Simulation summary

Q: What does DFT (LDA) give for magnesium molybdate (space group Cmcm)?
A: The mass per unit volume is 4.07 g/cm³.